Computed values

HSE06 hybrid DFT gives the point defect Pd_Ru in tetragonal Cu2CoRu (P4/mmm) (1 in 9) (remark: doubtful) a total magnetization of the cell of 30 μ_B.
DFT-LDA gives a neutral Mg vacancy in MgCo (Fd-3m) (24-atom cell) (remark: doubtful) a total magnetization of the cell of 13.79 μ_B.
r²SCAN+rVV10 gives the point defect V_Pt^× in a sheet of Pt3MnO8 (36-atom cell) (remark: not the ground state) a total magnetization of the cell of 6.964 μ_B and a maximum site-projected spin moment of 2.763 μ_B.
GGA-PBEsol predicts that the point defect Li_Se^× in tetragonal LiRbSe (P4/nmm) (24-atom cell) has a total magnetization of the cell of 1.001 μ_B and a maximum site-projected spin moment of 0.030 μ_B.
rev-vdW-DF2 predicts that the point defect Cl_Se (site 1 of 2) in trigonal ordered MoS0.5SeTe0.5 (P3m1) (25% Cl) has a total magnetization of the cell of 1 μ_B and a maximum site-projected spin moment of 0.780 μ_B.
r2SCAN meta-GGA predicts that vanadium at the Ta position in trirutile-type nickel tantalate (1 in 8) has a total magnetization of the cell of 8 μ_B and a maximum site-projected spin moment of 1.686 μ_B.
SOGGA gives vanadium at the W position (site 3 of 4) in trigonal W4Cr3CN6 (P3m1) (8.33% V) (remark: doubtful: the cells may be in different spin or electronic states, so their differences needn't come from the stated change) a total magnetization of the cell of 0.592 μ_B.
vdW-DF2 predicts that the point defect V_Na^× (site 2 of 2) in monoclinic InBiNa2Se4 (P2/m) (32-atom cell) (remark: doubtful) has a total magnetization of the cell of 0.409 μ_B and a maximum site-projected spin moment of 0.024 μ_B.
DFT-LDA gives the point defect H_i^× in trigonal ordered InSe0.75S0.25 (P3m1) (32-atom cell) (remark: doubtful: the moment doesn't fit the electron count, so bands are partly filled on this k-mesh) a total magnetization of the cell of 0.554 μ_B and a maximum site-projected spin moment of 0.078 μ_B.
r2SCAN meta-GGA gives the point defect O_i^× in rhombohedral H6Cu3NiO6Cl2 (R-3m) (36-atom cell) a total magnetization of the cell of 10 μ_B and a maximum site-projected spin moment of 1.704 μ_B.
r²SCAN+D3(BJ) gives the point defect Nb_Bi^× in tetragonal NbBiBa2O6 (I4/m) (40-atom cell) a total magnetization of the cell of 2 μ_B and a maximum site-projected spin moment of 0.759 μ_B.
rVV10 predicts that the point defect Au_Hf in CdI2-type hafnium(IV) sulfide (1 in 9) has a total magnetization of the cell of 1 μ_B and a maximum site-projected spin moment of 0.216 μ_B.